First-principles data

crystal & symmetry & theory & result \\
\hline
Mg2MoSe3 & P-1 & r2SCAN+rVV10 & density ρ 5.19 g cm⁻³; energy above the lowest-energy combination of other phases 29 meV atom⁻¹; cohesive energy (E_coh) 4.10 eV per atom \\
Ba5Tc6O18 & P-6m2 & r2SCAN & density ρ 6.53 g cm⁻³; energy above the lowest-energy combination of other phases 38 meV atom⁻¹; cohesive energy (E_coh) 5.68 eV per atom; D(EF) 0.15 per eV per atom \\
K2CaZr(C2O4)4·8H2O & I-4 & r2SCAN & density ρ 2.06 g cm⁻³; energy above the lowest-energy combination of other phases 31 meV atom⁻¹; cohesive energy (E_coh) 4.84 eV per atom \\
Al3O4 & C2/c & r2SCAN+rVV10 & density ρ 3.68 g cm⁻³; energy above the lowest-energy combination of other phases 66 meV atom⁻¹; cohesive energy (E_coh) 6.38 eV per atom; D(EF) 0.03 per eV per atom \\
CeReCl7 & P42/mmc & r2SCAN+U & density ρ 3.09 g cm⁻³; energy above the lowest-energy combination of other phases 208 meV atom⁻¹; D(EF) 0.49 per eV per atom \\
Mg2AsBr & I-42d & r2SCAN & density ρ 2.97 g cm⁻³; energy above the lowest-energy combination of other phases 171 meV atom⁻¹; cohesive energy (E_coh) 2.87 eV per atom \\
ZrGe3 & Pmma & r2SCAN & density ρ 6.64 g cm⁻³; energy above the lowest-energy combination of other phases 32 meV atom⁻¹; cohesive energy (E_coh) 4.77 eV per atom; D(EF) 0.20 per eV per atom \\
ScRh3Ge & P4/nmm & r2SCAN & density ρ 9.02 g cm⁻³; cohesive energy (E_coh) 5.41 eV per atom; D(EF) 0.965 per eV per atom \\
Mn3CoP3 & Pnma & r2SCAN+rVV10 & density ρ 5.85 g cm⁻³; energy above the lowest-energy combination of other phases 66 meV atom⁻¹; cohesive energy (E_coh) 4.28 eV per atom; D(EF) 0.39 per eV per atom \\
Co2Sb2O5 & P21/c & r2SCAN+U+rVV10 & density ρ 6.14 g cm⁻³; energy above the lowest-energy combination of other phases 77 meV atom⁻¹ \\
Zr(CO3)2 & P21/c & r2SCAN+rVV10 & density ρ 3.20 g cm⁻³; energy above the lowest-energy combination of other phases 23 meV atom⁻¹; cohesive energy (E_coh) 6.44 eV per atom \\
Fe5In3O12 & P63/mmc & r2SCAN+U & density ρ 5.87 g cm⁻³; energy above the lowest-energy combination of other phases 37 meV atom⁻¹ \\
HfCo2Bi & P3 & r2SCAN+rVV10 & density ρ 12.26 g cm⁻³; energy above the lowest-energy combination of other phases 40 meV atom⁻¹; cohesive energy (E_coh) 5.02 eV per atom \\
In4WO5 & P2/c & r2SCAN & density ρ 7.45 g cm⁻³; energy above the lowest-energy combination of other phases 46 meV atom⁻¹; cohesive energy (E_coh) 4.69 eV per atom; D(EF) 0.13 per eV per atom \\
LaTaTcO6 & F-43m & r2SCANh & density ρ 7.07 g cm⁻³; energy above the lowest-energy combination of other phases 122 meV atom⁻¹ \\
Cu2PtRuO5 & P2/m & r2SCAN & density ρ 8.26 g cm⁻³; cohesive energy (E_coh) 4.58 eV per atom; D(EF) 0.241 per eV per atom \\